## niobium(110) (Im-3m)/carbon(110) (Fd-3m) contact
r2SCAN+rVV10 with HSE06 band edges results
remark: this method failed a lab check: a barrier's change between two metals on one substrate
E_c − E_F at the interface: 4.36 eV
E_F − E_v at the interface: 0.945 eV

## gold(100) (Fm-3m)/PZT 50/50 (110) (I4mm) [perovskite (100)] junction
r2SCAN+rVV10 results
smallest cross-interface atomic separation: 2.45 Å
interface dipole: 1.42 eV